When Hg2GeO4 [Fddd] is calculated with r²SCAN+SOC (remark: The undoped crystal's own electrons and holes change the coefficient by 10 μV/K or more up to 10¹⁸ per cm³ at 900 K, and the second set's often at heavier doping and lower temperature too. Those values hang on the gap, and on giving electrons and holes the same relaxation time. r2SCAN usually makes a gap too narrow. HSE06 gives these bands a gap of 2.47 eV), the equilibrium electron-hole pair density of the undoped crystal at 900 K is 1.8e+16 cm^-3.

We ran r²SCAN+SOC on Hg₂CdS₃ [#36] (remark: The undoped crystal's own electrons and holes change the coefficient by 10 μV/K or more up to 10¹⁸ per cm³ at 600 K and up to 10¹⁹ at 900 K, and the second set's often at heavier doping and lower temperature too. Those values, of which some even have their sign reversed, hang on the gap, and on giving electrons and holes the same relaxation time. r2SCAN usually makes a gap too narrow. HSE06 gives these bands a gap of 1.02 eV) and found that its equilibrium electron-hole pair density of the undoped crystal at 300 K is 9.6e+14 cm^-3, its equilibrium electron-hole pair density of the undoped crystal at 600 K is 2e+17 cm^-3 and its equilibrium electron-hole pair density of the undoped crystal at 900 K is 1.7e+18 cm^-3.

When SrPt4P6 [C2/c] is calculated with HSE06+SOC, the equilibrium electron-hole pair density of the undoped crystal at 600 K is 2.1e+16 cm^-3 and the equilibrium electron-hole pair density of the undoped crystal at 900 K is 6.4e+17 cm^-3.

When NbBr4 [C2/m] is calculated with HSE06+SOC, the equilibrium electron-hole pair density of the undoped crystal at 900 K is 2e+16 cm^-3.